Mo2N4TiV in P3m1, substitutional Sn on the vanadium site, 1 of 4 replaced by HSE06 hybrid DFT (remark: doubtful: the cells may differ in a second way, such as a distortion that only some of them made, so their differences needn't come from the stated change) => density of states within about 0.4 eV of the Fermi level 0.291 states/eV per atom
Ba3Sb3Sr2 in P6_3/mcm, substitutional Ca on the Sr site, 1 of 12 replaced by SOGGA11 => density of states within about 0.4 eV of the Fermi level 0.482 states/eV per atom
Sr2Pd4Sn3As in P-4m2 by r2SCAN+rVV10 => density of states within about 0.4 eV of the Fermi level 0.451 states/eV per atom
SrCu2Al3 in Cmcm by TM => density of states within about 0.4 eV of the Fermi level 0.244 states/eV per atom
MoReS4 in C2/m by HSE06+D3(BJ) => density of states within about 0.4 eV of the Fermi level 0.263 states/eV per atom
AuBaMg2Si in I4mm, substitutional Cd on the Au site, 1 of 5 replaced by r2SCAN+SOC => density of states within about 0.4 eV of the Fermi level 0.389 states/eV per atom
CaSbSc in P4/nmm, neutral Sc vacancy, 24 atoms per supercell by DFT (PBEsol) => density of states within about 0.4 eV of the Fermi level 1.009 states/eV per atom
Ba3O9Ru2Zr in P6_3/mmc, substitutional Cl on the O site (next to 2 Ru), 1 of 18 replaced by HSEsol (remark: doubtful: the cells may differ in a second way, such as a distortion that only some of them made, so their differences needn't come from the stated change) => density of states within about 0.4 eV of the Fermi level 0.146 states/eV per atom